First-principles data

Formula & Space group & Case & Method & Remark & Result \\
\hline
ZrO₂ (polar orthorhombic, Pca2_1) co-doped with Gd on 6.25% and Ge on 3.12% of cation sites, with charge-compensating vacancies on 1.56% of the O sublattice & - & stress-free, one quasi-random Zr29Gd2GeO63 cell & r²SCAN & not checked against measurements & mean high-frequency relative permittivity 4.93 \\
diamond cubic elemental silicon & Fd3̄m, No. 227 & Nb at an interstitial site (Nbᵢ), charge 0, spin 1/2, about C3v symmetry, nucleus: Si with 4 Si at 2.36 Å, 5.93 Å from the atom with the most spin, mean of 3 alike & PBEsol on HSE06 geometries & sensitive to the k-mesh & site spin magnetisation (Voronoi-cell integration) 0.008 electrons \\
beta-Ga₂O₃ (C2/m) containing 1.6×10²¹ fluorine atoms per cubic centimeter in place of 2.78% of its oxygen atoms & - & periodic array of neutral dopants, site beside 3 Ga (1 of them tetrahedral), at the undoped r2SCAN lattice, site symmetry m, no spin-orbit coupling & LAK on r²SCAN geometries & not checked against measurements; another form is close in energy, and other methods may prefer it & doping-induced valence band edge shift (aligned at the host cores) -0.047 eV; Bloch character retained by the valence band edge 93 %; projection of the VBM state onto F 0.1 %; doping-induced conduction band edge shift (aligned at the host cores) -0.138 eV; retained spectral weight at the conduction band minimum (CBM) 99 %; CBM weight on F 0.8 % \\
reaction Ni(dmap)* → Ni(CH3N(CH3)CHCH(CH3)O)* + H* on Si-terminated NiSi2(111) & - & dmap: 1-dimethylamino-2-propoxide & harmonic transition-state theory on r²SCAN+rVV10//rev-vdW-DF2 & the same calculation in rev-vdW-DF2 missed its lab check on barriers; the barrier may be too low, as DFT didn't follow the whole path & log10 k_fwd (s⁻¹) at 200 °C -5.4; log10 k_fwd (s⁻¹) at 300 °C -2.0; log10 k_fwd (s⁻¹) at 400 °C 0.4; base-10 logarithm of the per-site reverse rate constant in s⁻¹ at 300 °C and unit coverages 0.7 \\
gas-phase dissociative electron attachment e⁻ + BMe2Cl → BMe2 + Cl⁻ & - & - & ωB97M-V//ωB97X-D3(BJ) & not checked against measurements & thermochemical threshold at 0 K 1.84 eV \\
amorphous InGaZnO_x (In/Ga/Zn molar ratio 2/1/1) & - & O atom (bonded to 2 In and 1 Ga at 1.84 to 2.12 Å), defect-free, quenched sample 3 & HSE06 on r²SCAN geometries & such values missed their lab check; a learned potential made the glass & ¹⁷O quadrupolar coupling constant C_Q 5.04 MHz \\
reaction cyclo[C(CCH)CHCHCHCHCH]* → cyclo[C(CCH)CCHCHCHCH]* + H* on Mo(110) precovered with 10.7 O per nm² & - & 1.12 nm² cell & harmonic transition-state theory on RPBE//rev-vdW-DF2 & the layer rearranges into a higher form than its reference, and a lower one may exist; the layer rearranges into a lower form than its reference; the layer has a lower arrangement that the search missed & base-10 logarithm of the per-site reverse rate constant in s⁻¹ at 300 °C and unit coverages 4.7 \\
conversion of Al(N(CH₃)₂)3 and TaBr₅ into Al(N(CH₃)₂)3Br and TaBr₄ (all adsorbed) on the aluminum-terminated (110) face of Al₃Ta & - & - & optB88-vdW//rev-vdW-DF2 & the same calculation in rev-vdW-DF2 missed its lab check & energy barrier measured from the isolated adsorbed reactants 1.00 eV \\
Zr-substituted perovskite SrTiO₃ (4 Zr on Ti sites per 8 formula units) & - & one quasi-random cell, stress-free, space group Cc & r²SCAN+rVV10 & not checked against measurements & O character of the VBM 0.98; titanium character of the conduction-band-edge states 0.83; zirconium character of the conduction-band-edge states 0.08; oxygen character of the conduction-band-edge states 0.07 \\
3-atom Ti cluster on single-layer hexagonal BN & - & lowest form found, unreacted with the surface & PBEsol & the same calculation in r2SCAN+rVV10 missed its lab check & binding energy per atom relative to isolated adatoms (positive = bound) 2.11 eV; E_detach (one atom to an isolated adatom) 3.89 eV; per-atom energy with the bulk metal as zero 2.59 eV; average binding energy per atom of the supported cluster, free-atom reference (positive = bound) 3.23 eV \\
intergranular aluminum vacancy transport in CsCl-type RhAl along the Σ3 (111)[11̄0] symmetrical tilt boundary & - & - & r²SCAN & not checked against measurements & migration barrier E_m, [11̄0] direction 1.89 eV; migration barrier E_m, [112̄] direction 1.89 eV; minimum migration barrier over directions, relative to the bulk value -0.33 eV; migration barrier in the easiest direction minus the bulk's, plus the segregation energy -1.04 eV \\
RuAl & Pm-3m & free-standing 1.94 nm thick (100) film, 13 atomic layers, both faces Al-terminated, 300 K, current along [010], by projection on atomic spheres & r²SCAN & - & relative contribution of atomic layer 7 from the top (aluminum) to the ballistic conductance 0.7 % \\